{"compound": "amorphous-phase InGaZnO4", "system": "O atom (bonded to 2 In and 1 Ga; 2.87 Å from the defect) at an O vacancy holding two H (charge +2; as one H on metal and a hydroxyl; the missing O was bonded to 2 In and 1 Ga; nearest metals Ga at 1.8 Å, In at 2.1 Å, In at 3.0 Å, Ga at 3.7 Å and Ga at 3.7 Å)", "method": "LAK on r²SCAN geometries", "remark": "such values missed their lab check; a learned potential made the glass", "¹⁷O C_Q [MHz]": 3.66}